According to rev-vdW-DF2, the band of the O-H stretch of weakly hydrogen-bonded OH bonded to Si (4 modes per cell) at the reacting site before the step O-MoOCl3* + H → O-MoOCl2* + HCl (earlier: MoOCl4 binds at O-H and loses Cl as HCl) on alpha-cristobalite SiO2 (101) surface carrying 4.9 × 10¹⁴ single silanols/cm² (1.6 nm² cell) (remark: not checked against measurements) has an IR band intensity per simulation cell (electric field along the surface normal) of 100 km/mol.